Computed values

Ga-site vacancy with H added, near the interface of SiO₂ on the polar faces of GaN, 3.3 Å inside GaN from interface 1, SiO₂/GaN on the (0001) Ga face; HSE06 (remark: one site in one model); net spin moment (charge state -2) 0.00 μB; length of the H atom's shortest bond, to N (charge state -2) 1.028 Å; intrinsic atomic orbital (IAO) charge of the H atom (charge state -2) 0.33 e
OH-terminated α-cristobalite SiO₂(101) with 4.9 single Si-OH groups per nm², band of the O-H stretch of weakly hydrogen-bonded OH bonded to Mg and Si (one mode per cell) at the reacting site after the step Mg-O-H* + HfCl4 → Mg-O-HfCl3* + HCl (earlier: MgCp2 binds at O-H and loses Cp as CpH, then H2O replaces the grafted group's Cp with OH, releasing CpH), cell area 1.6 nm²; r²SCAN+rVV10 (remark: not checked against measurements; the product may have lower forms); infrared intensity (per cell, field normal to the surface) 180 km/mol
4H-SiC/SiO₂ heterostructure formed on the polar faces, Si vacancy (charge -1; spin moment 1 μB; 1.4 Å into the 4H-SiC from the interface at the C face (000-1) of 4H-SiC; nearest its centre are C at 0.5 Å, C at 1.7 Å and C at 1.7 Å) in a stack; PBEsol on HSE06 geometries (remark: atoms' shifts narrowly missed their lab check; one small model of the interface; atoms move off their sites); initial-state Si 2p binding-energy shift caused by the defect (one atom 3.0 Å from the defect's centre, the higher in value of 2 sorts there) -0.35 eV; initial-state O 1s binding-energy shift caused by the defect (one atom 3.0 Å from the defect's centre) -0.43 eV; initial-state Si 2p binding-energy shift caused by the defect (one atom 3.1 Å from the defect's centre, the lower in value of 2 sorts there) -0.80 eV; initial-state Si 2p binding-energy shift caused by the defect (mean over 3 atoms 3.1 Å from the defect's centre, the higher in value of 2 sorts there) -0.40 eV
Al(CH₃)₂Cl + Si₂Cl₆ → Al(SiCl₃)(CH₃)Cl + SiCl₃CH₃ silylation transition state in the gas phase, singlet pathway; ωB97X-D3(BJ); magnitude of the imaginary frequency 123 cm-1; Al-Cl distance (additional bond between the two reactants) 2.38 Å; Al-Cl Mayer bond order (additional bond between the two reactants) 0.51; total Hirshfeld charge on the first reactant's atoms 0.00 e
Zr(CH3O)(MeCp)2(CH3) adsorbed on Al-terminated D023-ZrAl3(110); detailed balance with unit sticking on rev-vdW-DF2 (remark: this method missed its lab check on binding energies); log10 of the desorption rate constant in s⁻¹ (200 °C) 7.0; log10 of the desorption rate constant in s⁻¹ (300 °C) 9.2; log10 of the desorption rate constant in s⁻¹ (400 °C) 10.7
interstitial Ni atom in organosilicate glass (SiCOH) with CH3:Si = 1:1, total cell charge -1, mean over cells of the lowest-energy site; r2SCAN (remark: this method missed its lab check; the glass is a bond-switching model); distance from Ni to its nearest atom 1.81 Å
cubic ScAl (space group Pm3̄m), unsupported 1.07-nm-thick nanosheet with (111) faces, made, 11-atomic-layer slab, Al termination on both surfaces, 300 K, current ∥ [12̄1]; r2SCAN (remark: not checked against measurements); ballistic conductance per width (Fermi level shifted by -0.2 eV) 3.45 G₀/nm; ballistic conductance per width (Fermi level shifted by -0.1 eV) 3.52 G₀/nm; ballistic conductance per width (Fermi level shifted by +0.1 eV) 4.12 G₀/nm; ballistic conductance per width (Fermi level shifted by +0.2 eV) 1.64 G₀/nm
single Ni atom adsorbed on Ti(0001) at a biaxial strain of −3%; RPBE (remark: the same calculation in r2SCAN+rVV10 missed its lab check on metal adatoms; probably depends on the cell's size; the clean slab's structure differs between functionals); adsorption energy from the free atom (negative if bound) -4.431 eV
step WF₆* + H* -> WF₅* + HF* on Si-terminated tetragonal WSi₂(112) at 7.2 H per nm² precoverage, surface cell area 1.24 nm²; optB88-vdW//rev-vdW-DF2 (remark: the same calculation in rev-vdW-DF2 missed its lab check on clean surfaces' barriers; the layer rearranges into a higher form than its reference, and a lower one may exist; only an estimate, as no saddle converged); activation barrier from the separately adsorbed reactants 2.52 eV
crystalline AlAs (F-43m) containing 6.25 S_As impurities per hundred As sites (1.4×10²¹ cm⁻³), periodic neutral impurities, r2SCAN lattice of the undoped host, spin-orbit coupling neglected; TASK on r²SCAN geometries (remark: the same calculation in HSE06 missed its lab check); optical effective mass (undoped host with as many electrons in rigid bands) 0.421 m_e; unscreened plasma energy (undoped host with as many electrons in rigid bands) 2.11 eV
monoclinic zirconium dioxide, magnesium-fluorine pair (Mg_Zr–F_O), charge 0, spin 1/2, on the O site with 3 Zr at a mean 2.09 Å, about C1 symmetry, nucleus: Zr with 7 O at 2.03 to 2.26 Å, 2.2 Å from the atom with the most spin; PBEsol on HSE06 geometries (remark: this charge is never the stable one; the isotropic part lacks core polarization); axial ⁹¹Zr hyperfine coupling b (A∥ = a + 2b) 0.40 MHz
bare (111)-oriented Al, band of the symmetric C-H stretch of CH3 bonded to Si (3 modes per cell) at the reacting site before the step SiMe3* → SiMe2* + Me* (earlier: SiMe3(NMe2) dissociates at its bond to NMe2), cell area 1.1 nm²; PBEsol; mean length of the stretching bonds 1.106 Å
the reaction N2H4* → 2 NH2* on Mo(321) precovered with 1.2 C6H6 per nm², 1.67 nm² cell; harmonic transition-state theory on r²SCAN+rVV10//rev-vdW-DF2 (remark: the same calculation in rev-vdW-DF2 missed its lab check on clean surfaces' barriers; any barrier to entering the layer is left out; no saddle was found on the path); log10 of the reaction probability per collision from the gas (300 °C, if the layer doesn't block it) 0.0
reaction Co(tmeda)Cl2* → Co(CH3N(CH3)CH2CHN(CH3)CH3)Cl2* + H* on Si-terminated CoSi2(111) precovered with 8.1 H per nm², 1.49 nm² cell, tmeda: tetramethylethylenediamine; rev-vdW-DF2 (remark: this method missed its lab check on clean surfaces' barriers; the layer has a lower arrangement that the search missed; the barrier may be too low, as DFT didn't follow the whole path); energy of the transition state relative to the gas-phase reactant -0.60 eV
hydroxylated (0001) slab of hexagonal La₂O₃ (OH coverage: 10.0 nm⁻²), C atom (bonded to O and 2 C) of intact adsorbed hexafluoroacetylacetone (enol), adsorption density 0.83 nm⁻²; r²SCAN on r²SCAN+rVV10 geometries (remark: one of several forms of this termination; the surface is metastable, as it has a lower form; a bond of the surface opens; a little less sure, as it converged slowly); Bader charge of C (with the core hole, counting its charge) -0.44 e; adsorbate's gain of Bader electrons with the core hole (which overstates the charge transfer) 0.19
(CH3)3CNH2 adsorbed on Ru(0001) precovered with 0.6 cymene per nm², 1.59 nm² cell, cymene: p-cymene; optB88-vdW//rev-vdW-DF2 (remark: the same calculation in rev-vdW-DF2 missed its lab check on clean surfaces; the clean surface's cell may differ in width); change in adsorption energy from the clean surface (positive if weaker) 0.11 eV